Simulation summary

Zr$_3$CoSi$_3$ [C2/m] by DFT (r2SCAN) -> electronic density of states at the Fermi level N(E$_F$) 0.37 per eV per atom
Sc$_4$CoZn [F-43m] by DFT (r2SCAN) -> electronic density of states at the Fermi level N(E$_F$) 0.81 per eV per atom
Sc$_6$Ga$_2$CN [Fm-3m] by DFT (r2SCAN) -> electronic density of states at the Fermi level N(E$_F$) 0.35 per eV per atom
Y$_2$Ni$_3$RhSi$_4$ [P-4m2] by DFT (r2SCAN) -> electronic density of states at the Fermi level N(E$_F$) 0.45 per eV per atom
Ni$_{15}$In$_4$Si [P4/mmm] by DFT (r2SCAN) -> electronic density of states at the Fermi level N(E$_F$) 0.73 per eV per atom
Pd$_9$CuSn$_2$ [P4/mmm] by DFT (r2SCAN) -> electronic density of states at the Fermi level N(E$_F$) 0.81 per eV per atom
HfPtZn$_2$ [F-43m] by DFT (r2SCAN) -> electronic density of states at the Fermi level N(E$_F$) 0.40 per eV per atom
Ag$_3$As [Pm-3m] by DFT (r2SCAN) -> electronic density of states at the Fermi level N(E$_F$) 0.30 per eV per atom